RPBE//r2SCAN+rVV10 predicts that the reaction AlMe2(OiPr) → AlMe(OiPr)* + Me* (AlMe2(OiPr) = isopropoxodimethylaluminium) on bare W(110) (1.13 nm² cell) (remark: not checked against measurements) has a reaction energy (from the separated reactants to the adsorbed products, with the surface annealed) of -1.36 eV.

r2SCAN+rVV10//rev-vdW-DF2 predicts that SiH3SiH* decomposition to SiH3* and SiH* over the Si-terminated (210) facet of TiSi (lattice parameters ordered b < c < a) (remark: not checked against measurements) has a reaction energy (each species adsorbed separately) of 0.20 eV.

RPBE//rev-vdW-DF2 predicts that the cleavage of adsorbed TiCl3 into adsorbed TiCl2 and one Cl adatom on the Si-terminated (021) face of TiSi2 in the C49 structure (lattice constants ordered a < c < b) (remark: this method puts whole depositions too far uphill; the surface itself rearranges) has a reaction energy (each species adsorbed separately) of -0.40 eV.

rev-vdW-DF2//r2SCAN+rVV10 predicts that the reaction OH* + aniline → NHPh* + H2O (surface group's replacement) on hydroxylated bixbyite In2O3(111) with 3.4 bridging OH/nm² (1.78 nm² cell) (remark: not checked against measurements; the product isn't quite the equation's) has a reaction energy (from the separated reactants to the separated products) of 0.42 eV, a reaction energy (from the separated reactants to the adsorbed products, before desorption) of -0.67 eV and a desorption energy of the gaseous product of 1.10 eV.

ωB97M-V//r2SCAN+rVV10 gives the reaction GeH2(g) → GeH2* (addition to dangling bonds; the Ge atom bridges the two sites) at the two atoms of one dimer (bare Ge and bare Ge) on otherwise Cl-passivated Si(001)-2×1 surface (2.36 nm² cell) (remark: not checked against measurements) a reaction energy (from the separated reactants to the product) of -2.63 eV.

optB88-vdW//rev-vdW-DF2 predicts that the dissociation of adsorbed SiI into adsorbed I and Si on the Ni/Si-terminated NiSi(111) surface (remark: not checked against measurements) has a reaction energy (each species adsorbed separately) of -0.36 eV.

rev-vdW-DF2//r2SCAN+rVV10 gives the reaction O-H* + O-HfCl3* → (O)2HfCl2* + HCl (later ligand exchange; following O-H* + HfCl4 → O-HfCl3* + HCl; the grafted Hf is bonded to one O and two OH of the surface) on hydroxyl-covered (0001) face of hexagonal La2O3 with an areal density of 10.0 OH nm⁻² (1.20 nm² cell) (remark: not checked against measurements) a reaction energy (to the separated products) of 1.87 eV, a reaction energy (to the separated products, at the best site found) of 1.60 eV, a reaction energy (to the adsorbed products, before desorption) of 1.46 eV and a desorption energy of the gaseous product of 0.40 eV.

rev-vdW-DF2 predicts that the reaction Ti(CH3CH(CH3)O)4(NH3)* → Ti(CH3CH(CH3)O)4* + NH3* on N/Ti-terminated TiN(100) (remark: this method puts whole depositions too far uphill) has a reaction energy (each species adsorbed separately) of -0.36 eV.

r2SCAN+rVV10//rev-vdW-DF2 gives SiHCH3* → CH3* + SiH* on Ru/Si-terminated RuSi(110) with the CsCl structure (remark: not checked against measurements) a reaction energy (each species adsorbed separately) of 0.99 eV.

HSE06-D3(BJ)//r2SCAN+rVV10 predicts that the etch step (*O)3SiF + HF(g) + HF(g) → (*O)2SiF2 + *OH + HF(g) (HF breaking the Si-O back bond, with a second HF as the proton's relay) on amorphous SiO2 with 1.4 free OH per nm² (at the Si that starts bonded to F at 1.58, O at 1.63, O at 1.63 and O at 1.65 Å, whose 1.65 Å bond breaks, 1.45 nm² cell) (remark: not checked against measurements; one patch of a glass that a learned potential made; one site of one small amorphous model; other bonds change too; the surface is metastable, as it has a lower form) has a reaction energy (from the separated reactants to the separated products) of -2.00 eV, a reaction energy (from the separated reactants to the adsorbed products, before desorption) of -2.44 eV and a desorption energy of the gaseous product of 0.44 eV.

RPBE//rev-vdW-DF2 predicts that the reaction NH3* + O* → NH2* + OH* on Ru(10-15) precovered with 8.9 O per nm² (1.35 nm² cell) (remark: not checked against measurements; the layer rearranges into a higher form than its reference, and a lower one may exist; the search may have missed a lower arrangement of the layer) has a reaction energy (each species adsorbed separately) of -0.48 eV.

rev-vdW-DF2 predicts that the reaction SiH3SiH2SiH2* → SiH2SiH2* + SiH3* on Si-terminated IrSi(011) (axes b < a < c) (remark: not checked against measurements; an adsorbate has partly split; a pose with a barely broken bond is lower) has a reaction energy (each species adsorbed separately) of -1.05 eV.